Computed values

Task: estimate the r2SCAN ΔSCF on r2SCAN+rVV10 geometries result for a surface Ru atom (bonded to H, O and 9 Ru; 1.1 Å below the adsorbate-free surface's top heavy atom; one of 3 alike) beside reacted SiH(NMe2)3 (split into C6H18N3Si (on O) and H (on Ru)) on (2×2)-O_hcp/Ru(0001) at θ_O = 0.25 (0.99 nm⁻² coverage) (remark: its lab check passed, but had no case like this; other products may be lower).
Answer: core-level Ru 3d5/2 binding energy (from the Fermi level, calibrated to one measured line) 280.05 eV, core-level Ru 3d5/2 binding-energy shift (relative to the substrate's own line) 0.05 eV, initial-state part of the Ru 3d5/2 shift (relative to the substrate's own line) 0.14 eV and final-state (screening) part of the Ru 3d5/2 shift (relative to the substrate's own line) -0.09 eV